DFT results

## Zr2Rh3Pt3 (space group Pmmm)
r²SCAN results
shear elastic modulus: 122 GPa
E: 314 GPa
Poisson's coefficient ν: 0.28
mass per unit volume: 14.3 g/cm^3
B: 238 GPa
universal anisotropy index A^U: 0.23

## CaTiW(PO4)3 (space group Cc)
r2SCAN+U results
shear elastic modulus: 43.5 GPa
E: 118 GPa
Poisson's coefficient ν: 0.36
mass per unit volume: 3.85 g/cm^3
B: 135 GPa
universal anisotropy index A^U: 0.36

## Rh7Pt5 (space group C2/m)
r²SCAN results
shear elastic modulus: 125 GPa
E: 327 GPa
Poisson's coefficient ν: 0.30
mass per unit volume: 16.3 g/cm^3
B: 279 GPa
universal anisotropy index A^U: 0.21

## Co5O8 (space group C2)
r2SCAN+U results
shear elastic modulus: 73.4 GPa
E: 192 GPa
Poisson's coefficient ν: 0.31
mass per unit volume: 5.46 g/cm^3
B: 167 GPa
universal anisotropy index A^U: 0.30

## Y3Mg3IrPtCu (space group P-6)
r²SCAN results
shear elastic modulus: 26.9 GPa
E: 72.9 GPa
Poisson's coefficient ν: 0.35
mass per unit volume: 6.98 g/cm^3
B: 83.0 GPa
universal anisotropy index A^U: 0.29

## CuCrSnSe4 (space group Imma)
r²SCAN results
shear elastic modulus: 35.1 GPa
E: 90.6 GPa
Poisson's coefficient ν: 0.29
mass per unit volume: 5.91 g/cm^3
B: 72.1 GPa
universal anisotropy index A^U: 0.34
experimental value: CuCrSnSe4 (spinel, Fd-3m): density 5.962 g/cm³ (X-ray density)

## InGa3Sb4 (space group P-43m)
r2SCAN+rVV10 results
shear elastic modulus: 30.5 GPa
E: 76.7 GPa
Poisson's coefficient ν: 0.26
mass per unit volume: 5.62 g/cm^3
B: 52.8 GPa
universal anisotropy index A^U: 0.45

## Ba2Pt6ZnB (space group R-3m)
r²SCAN results
shear elastic modulus: 16.9 GPa
E: 47.6 GPa
Poisson's coefficient ν: 0.41
mass per unit volume: 13 g/cm^3
B: 63.3 GPa
universal anisotropy index A^U: 15

## PtZn2 (space group Cmcm)
r²SCAN results
shear elastic modulus: 57.5 GPa
E: 154 GPa
Poisson's coefficient ν: 0.34
mass per unit volume: 12.8 g/cm^3
B: 164 GPa
universal anisotropy index A^U: 0.31

## Y4Si7 (space group C2/m)
r²SCAN results
shear elastic modulus: 38.1 GPa
E: 98.8 GPa
Poisson's coefficient ν: 0.30
mass per unit volume: 4.15 g/cm^3
B: 80.4 GPa
universal anisotropy index A^U: 0.62

## WMo3 (space group R-3m)
r²SCAN results
shear elastic modulus: 135 GPa
E: 350 GPa
Poisson's coefficient ν: 0.30
mass per unit volume: 12.5 g/cm^3
B: 285 GPa
universal anisotropy index A^U: 0.17

## Sc5Pd6Zn (space group Immm)
r²SCAN results
shear elastic modulus: 33.6 GPa
E: 92.2 GPa
Poisson's coefficient ν: 0.37
mass per unit volume: 7.47 g/cm^3
B: 122 GPa
universal anisotropy index A^U: 0.37

## Cs4MnAs2S8 (space group P-1)
r2SCAN+rVV10 results
shear elastic modulus: 8.8 GPa
E: 22.8 GPa
Poisson's coefficient ν: 0.29
mass per unit volume: 3.57 g/cm^3
B: 17.4 GPa
universal anisotropy index A^U: 0.67

## CoFe2Se4 (space group Cm)
r²SCAN results
shear elastic modulus: 35.4 GPa
E: 90.0 GPa
Poisson's coefficient ν: 0.27
mass per unit volume: 6.43 g/cm^3
B: 65.8 GPa
universal anisotropy index A^U: 0.11

## Ca2NiTaO6 (space group P21/m)
r2SCAN+U results
shear elastic modulus: 64.4 GPa
E: 170 GPa
Poisson's coefficient ν: 0.32
mass per unit volume: 6.02 g/cm^3
B: 160 GPa
universal anisotropy index A^U: 1.8

## BiAlTeCl4 (space group I-4)
r2SCAN+rVV10 results
shear elastic modulus: 6.9 GPa
E: 18.2 GPa
Poisson's coefficient ν: 0.33
mass per unit volume: 3.93 g/cm^3
B: 17.2 GPa
universal anisotropy index A^U: 0.47